Q: What does PBE+D3(BJ) give for tin-site aluminum (site 2 of 2) in Sn2GeSiO8 (space group Cmm2, No. 35) (1/4 substitution)?
A: The calculated widest gap near the Fermi level is 1.832 eV and the calculated gap between filled and empty levels is 0.000 eV.

Task: estimate the mBJ result for oxygen-site nitrogen (next to 1 W) in WO3 (space group P-421m, No. 113) (4.17% N-doped) (remark: doubtful: the cells may differ in a second way, such as a distortion that only some of them made, so their differences needn't come from the stated change).
Answer: calculated widest gap near the Fermi level 1.678 eV and calculated gap between filled and empty levels 1.678 eV
In the lab, undoped WO3 (P21/c) shows a band gap of 2.7 eV.